First-principles data

Q: What does r2SCAN+rVV10 give for K2TeS2 [Imm2, No. 44]?
A: The lowest optical vibration at Γ is 71 cm⁻¹, the highest vibration at Γ, with the longitudinal shift is 322 cm⁻¹ and the mean frequency of the polar vibrations is 128 cm⁻¹.

Q: What does r2SCAN+rVV10 give for Sr3As8P6 [P2_1/c, No. 14]?
A: The lowest optical vibration at Γ is 33 cm⁻¹ and the highest vibration at Γ, with the longitudinal shift is 378 cm⁻¹.

Task: estimate the r2SCAN+rVV10 result for BaHgBO3 [C2/m, No. 12].
Answer: lowest optical vibration at Γ 43 cm⁻¹ and highest vibration at Γ, with the longitudinal shift 1345 cm⁻¹

Q: What does r2SCAN+D4 give for CdCN2 [R-3m]?
A: The lowest optical vibration at Γ is 200 cm⁻¹ and the highest vibration at Γ, with the longitudinal shift is 2226 cm⁻¹.